With DFT-LDA, we obtain for tetragonal Sr2TiPbO6 [#123] (remark: doubtful: it includes the strain energy of another functional's geometry) an E_form of -2.71 eV atom⁻¹.
Calculations on As2Si3O9 [P63/m] with r2SCAN+rVV10 yield a calculated E_gap of 5.32 eV.
With PBE+U, we obtain for trigonal LiHgFeF6 [#163] an a-axis lattice constant of 5.253 angstrom and a unit-cell parameter c of 9.939 angstrom.
Calculations on orthorhombic InGaNSb [#25] with DFT (r2SCAN) yield an average Fermi velocity of 7.673 10⁵ m/s.